{"compound": "CsZr2Ga2Te2", "space_group": "I4/mmm", "method": "r2SCAN+rVV10", "calculated band gap [eV]": 0.00}
{"compound": "TlInF6", "space_group": "R-3", "method": "HSE06", "calculated band gap [eV]": 4.75}